Simulation summary

| Compound | Space group | Functional | Remark | ΔEf [eV/atom] | lab value |
|---|---|---|---|---|---|
| Li2SeO4 | Cmcm | PBE+D3(BJ) | doubtful: it includes the strain energy of another functional's geometry | -1.4 | Li2SeO4 (R-3): formation enthalpy = -1127.7 kJ/mol (single crystal, 298.15 K, solution calorimetry) |
| Ge6SiC3 | Cm | PET-OMat-S (machine-learned potential) | - | 0.4 | - |
| ordered Zr0.5Ti0.5S3 | Pm | PET-OMat-S+D3(BJ) (machine-learned potential) | - | -1.2 | - |
| Sn3Si8Ge | P31m | r²SCAN | - | 0.2 | - |
| calcium vanadium tantalum oxide Ca2VTaO6 | P4/mmm | DFT-LDA | doubtful: it includes the strain energy of another functional's geometry | -3.2 | - |
| Ti4CN3 | C2/m | PET-OMat-S (machine-learned potential) | - | -1.6 | - |
| tantalum niobium nitride TaNbN | P1 | PET-MAD-S 1.6 (machine-learned potential) | - | -1.1 | - |
| Pt4O4Se3S | P3m1 | DFT-LDA | doubtful: it includes the strain energy of another functional's geometry | -0.4 | - |